Within DFT (PBEsol), orthorhombic CrFePt2 (Pmm2) (remark: not the ground state; doubtful) is found to have a lattice parameter along the a axis of 2.650 angstrom, a unit-cell parameter b of 4.265 angstrom, a lattice parameter c of 4.662 angstrom, a density of 15.69 g/cc and a ⟨dNN⟩ of 2.605 angstrom.
Within mBEEF, γ-MoC (under biaxial strain of +1.5% in the (0001) plane) is found to have a volume of 10 Å3/atom.
tetragonal CdGe4Se5 (I4/mmm) was studied in PET-OMat-S (machine-learned potential), where its volume equals 23 Å3/atom.
Within PET-OMat-S (machine-learned potential), trigonal Ga6NP5 (P3m1) is found to have an elastic stiffness constant C44 of 43.80 GPa, a Poisson's ratio from the Hill-averaged bulk and shear moduli of 0.251, an estimated Vickers hardness (empirical correlation) of 7.247 GPa, a longitudinal acoustic velocity (polycrystalline average) of 5.865 km s⁻¹, an isotropic aggregate VS of 3.380 km s⁻¹ and a Debye temperature derived from elastic moduli of 416.2 K.
Within BEEF-vdW, orthorhombic Mg2Au2Ga (Immm) is found to have a formation energy from the elements of -0.4 eV per atom.
Within DFT (PBEsol), Lu2ZnSi (P4/mmm) is found to have a formation energy from the elements of -0.5 eV per atom.
orthorhombic Fe4Pt3Mn (Pmmm) was studied in rMGGAC, where its density of states within about 0.2 eV of the Fermi energy equals 0.549 states/eV per atom, its degree of spin polarisation around EF equals -47.57 % and its largest atomic spin magnetic moment equals 3.744 μB.
rhombohedral SrCa3MgIn3 (R3m) (ordered R3m structure with 25% unlike-atom pairs) was studied in hybrid DFT (HSE06), where its density of states within about 0.4 eV of the Fermi energy equals 0.424 states/eV per atom.